First-principles data

According to LC-ωPBE-D3(BJ)/SMD//B3LYP-D4 with no outer waters, [Ga(H2O)6]³⁺ + C6H15NO3 ⇌ [Ga(C6H15NO3)(H2O)5]³⁺ + H2O in water (ligand, in any protonation state: triethanolamine) (remark: the same calculation in ωB97M-V/SMD missed its lab check; the method's mean absolute error on like measurements is 10.4 log units) has a log10 of the binding constant at 25 °C of 13.7.
At the rev-vdW-DF2 level, atomic Ru bound to the oxygen-modified Ru(10-15) surface (13.3 O adatoms per nm²) (slab area 1.35 × 10⁻¹⁴ cm² per cell) (remark: the layer rearranges into a higher form than its reference, and a lower one may exist; the search may have missed a lower arrangement of the layer) shows a shortest bond from adsorbate Ru to surface Ru of 2.48 Å.
At the HSE06 on r2SCAN geometries level, an O atom (bonded to 3 Ga; 2.94 Å from the defect) at interstitial H (charge -1; as a hydroxyl; nearest metals Ga at 2.4 Å, Ga at 2.6 Å, Ga at 2.9 Å, Zn at 3.0 Å and Ga at 3.1 Å) in amorphous Ga-Zn mixed oxide with a molar Ga-to-Zn ratio of 2:1 (remark: such values missed their lab check; a learned potential made the glass; metals trap two of the electrons) shows a quadrupole coupling C_Q of ¹⁷O of 5.84 MHz.
According to r2SCAN+rVV10, a top Cu atom (originally bonded to 4 Cl) carrying 2 SCH3 (the surface has 2 Cl fewer) on CuCl2(001) (periodic surface cell, 1.67 nm² in area) (remark: a lower magnetic state may exist) has a Bader charge of the Cu atom of 0.91 e, a total Bader charge of the ligands of -0.39 e, an outward displacement of the Cu atom of 0.07 Å, a length of the Cu atom's shortest bond to the surface of 2.30 Å and a number of the Cu atom's remaining bonds to the surface of 3.
According to r2SCAN on HSE06 geometries, vanadium at the Si position in 3C-SiC (space group F-43m) (3C polytype, charge -1, spin 1, about Td symmetry, nucleus: Si with 4 C at 1.88 to 1.89 Å, 4.35 Å from the atom with the most spin, mean of 6 alike) (remark: the isotropic part lacks core polarization) has an isotropic ²⁹Si hyperfine coupling a of -0.88 MHz and an axial ²⁹Si hyperfine coupling b (A∥ = a + 2b) of -0.19 MHz.
According to HSE06, an interstitial Mg atom in O1 Zn1 (net charge +2 e) has a distance from Mg to O (the nearest O) of 1.93 Å, a distance from Mg to O (the 2nd to 3rd nearest O) of 2.11 Å, a distance from Mg to O (the 4th to 5th nearest O) of 2.19 Å, a distance from Mg to Zn (the 2 nearest Zn) of 2.52 Å and a distance from Mg to Zn (the 3rd nearest Zn) of 2.55 Å.
At the HSE06 on r2SCAN geometries level, Zn2SnO4 (P4122):In_Zn 6.25%, 1.5×10²¹ cm⁻³ (dopants: neutral and periodic, site neighbors: 6 O, lattice: undoped r2SCAN, site symmetry: 2, SOC: off) (remark: not checked against measurements) shows a calculated band gap of the undoped host of 3.226 eV.
At the r2SCAN on r2SCAN+rVV10 geometries level, intact adsorbed phenol on bare NiAl (110) substrate (θ = 1.08 nm⁻²) shows a work function with the adsorbate of 4.01 eV.
According to PBEsol ΔSCF on r2SCAN+rVV10 geometries, a C atom (in C6H18N3Ti; bonded to 3 H and N; one of 6 alike) of the adsorbed product of the step Ge-H* + Ti(NMe2)4 → Ge-Ti(NMe2)3* + HNMe2 on Ge(100)-(2×1), with one H on each dimer atom (coverage 0.78 per nm²) (remark: not checked against measurements; the product may have lower forms) has a core-level C 1s binding-energy shift (relative to C bonded to 3 H and N in gaseous Ti(NMe2)4, a mean over 8 such atoms) of 0.03 eV.
According to ωB97M-V//r2SCAN+rVV10, the reaction HfCl4* → Hf vacancy + HfCl4(g) at a top Hf atom (originally bonded to 6 F; already out on the surface, 6.3 Å from its lattice site) on m-HfO2(-111) fluorinated to 18.3 F per nm² (surface: rebuilt, cell area: 1.31 nm²) (remark: not checked against measurements; a state may be metastable; includes a rearrangement of the surface; the surface has many rebuilt forms, and lower ones may exist; the surface is metastable, as it has a lower form) has a desorption energy of the etch product of 2.16 eV.
According to HSE06, Tc on Ga's site in InGaZnO4 (space group P2/m) (Ga and Zn ordered in rows, charge +1, spin 3/2, about Cs symmetry, nucleus: Zn with 4 O at 1.96 to 2.02 Å, 3.41 Å from the atom with the most spin, mean of 2 alike) (remark: the isotropic part lacks core polarization) has a principal ⁶⁷Zn hyperfine value (smallest in size) of 3.88 MHz, a principal ⁶⁷Zn hyperfine value (middle in size) of 3.92 MHz and a principal ⁶⁷Zn hyperfine value (largest in size) of 4.83 MHz.
According to HSE06, O interstitial near the amorphous Al2O3/amorphous In3GaZn2O8 interface (2.7 Å into the amorphous In3GaZn2O8 from interface 1, bonded to 1 In + 1 O + 1 Zn at charge +1, bonded to 2 Ga + 1 In at charge -2) (remark: one site in one model; the defect moves or rebonds away from this site; not converged with the cell's size; this method missed its lab check) has an effective correlation energy U (charge -1) of -1.38 eV.